DFT results

H2 adsorbed on a full inhibitor layer of octylphosphonic acid (bound by OctPO3H2 → PC8H18O3* + ½ H2; 5.0 per nm²) on clean TiN (100) facet (in-plane cell area 1.78 nm²) was studied in r2SCAN+rVV10 (remark: this method missed its lab check on layers' densities and losses), where its non-dissociative adsorption energy (negative if bound) equals -0.24 eV.